Calculated properties

Q: What does PET-OMat-S (machine-learned potential) give for orthorhombic Al4PAs2Sb (Amm2)?
A: The volume is 24.4 Å³/atom.

Q: What does SevenNet-0 (machine-learned potential) give for orthorhombic LaLiGeP2 (Pmmm) (remark: without LO-TO splitting)?
A: The highest zone-center phonon is 288 cm-1.

Q: What does PBEsol give for rhombohedral AlInCdO4 (R3m) (+0.75% biaxial strain in the (0001) plane)?
A: The electron effective mass is 0.21 m_e.

Task: estimate the LDA result for gold (Au).
Answer: elastic constant C44 37.21 GPa
When it is measured, the C44 is 42 GPa (fcc, 298 K).

Task: estimate the MACE-MPA-0 (machine-learned potential) result for rhombohedral Ga3CeB3 (R3m).
Answer: formation energy 0.14 eV/atom

Task: estimate the r²SCAN+D3(BJ) result for orthorhombic Zn2CdMgO4 (Amm2) (-0.75% uniaxial strain along [010]).
Answer: volume 13.3 Å³/atom

Task: estimate the r2SCAN result for cubic GaFe4S8 (F-43m) (remark: not the ground state).
Answer: magnetic moment 0.54 μB/atom

Q: What does PBEsol give for Cu2NCl (P3m1)?
A: The density is 5.203 g/cm³, the mean distance to the nearest neighbour is 1.985 Å, the lattice constant a is 3.243 Å, the lattice constant c is 6.188 Å and the mean distance from the Cu site to its first shell of neighbours is 1.888 Å.

Q: What does PBEsol give for monoclinic Pb4SSe2Te (C2/m) (+2% uniaxial strain along [010], other dimensions held)?
A: The calculated band gap is 0.28 eV.

Task: estimate the PBE result for monoclinic Ga7AuFe2Mg2 (C2/c).
Answer: formation energy -0.17 eV/atom

Task: estimate the PET-OMat-S (machine-learned potential) result for monoclinic V2AgLiO4 (P2/m).
Answer: shear modulus (Hill average) 24.65 GPa, Young's modulus (Hill average) 69.25 GPa, Poisson's ratio (Hill average) 0.405, longitudinal speed of sound in a polycrystal 5.738 km/s, transverse speed of sound in a polycrystal 2.297 km/s and elastic Debye temperature 334.0 K

Q: What does r2SCAN give for TiMo3N4 (C2/m)?
A: The formation energy is -0.82 eV/atom.